Simulation summary

crystal & symmetry & case & functional & remark & result \\
\hline
SrIn5 & P6/mmm & - & DFT-HSE06 & - & calculated band gap Eg 0.00 eV \\
NiCo2VSi5 & P3m1 & indium substituting for silicon (site 1 of 5), 1 out of 20 & DFT-r2SCAN & - & substitution energy E_sub 1.64 eV \\
Au3Co2Ti3 & P-62m & - & DFT-HSE06 & - & density of states N(E) averaged over approximately EF ± 0.2 eV 0.509 states/eV per atom \\
SrMg5 & P6/mmm & - & MS-PBEl & - & density of states N(E) averaged over approximately EF ± 0.4 eV 0.522 states/eV per atom \\
In2V3TiC2 & P3m1 & - & DFT-HSE06 & - & density of states N(E) averaged over approximately EF ± 0.4 eV 0.412 states/eV per atom \\
GaAgMgCaSe4 & I-4 & - & optB88-vdW & doubtful: it includes the strain energy of another functional's geometry & formation enthalpy -1.00 eV atom⁻¹ \\
Au2MgF8 & C2/m & two-dimensional (2D) nanosheet, 1-layer slab & DFT (LDA) & - & calculated minimum direct band gap 1.802 eV \\
MoCu2Se4 & I-42m & neutral molybdenum monovacancy, 35-atom cell, chemical potentials of the pure elements & PET-OMat-S (machine-learned potential) & doubtful: it includes the strain energy of another functional's geometry & E_f 2.86 eV \\